Calculations on the gas-phase dissociation GeMe2(NH2)2 → GeMe(NH2)2 + CH3 with PBE0-D3(BJ)//ωB97X-D3(BJ) (remark: not checked against measurements) yield a BDE at 0 K of 3.22 eV.
Calculations on the reaction C8H17S* → C8H16 + SH* at a full inhibitor layer of 1-octanethiol (bound by OctSH + OH* → C8H17S* + H2O; 4.5 per nm²) on amorphous Al₂O₃ film surface with an areal OH density of 7.2/nm² (surface cell area 1.11 nm²) with optB88-vdW//r2SCAN+rVV10 (remark: r2SCAN+rVV10 missed its lab check on layers' densities and losses; one patch of a glass that a learned potential made; the slab has a lower form) yield a reaction barrier of 2.17 eV, a reaction energy ΔE, products in the adsorbed state of 0.86 eV, a ΔE_rxn to the separated products of 1.72 eV and a by-product desorption energy of 0.86 eV.